At the LDA level, a (1 1 0) slab of chalcopyrite-type zinc germanium phosphide (9.7 Å film) shows a γ<sub>surf</sub> of 1.0 J m⁻².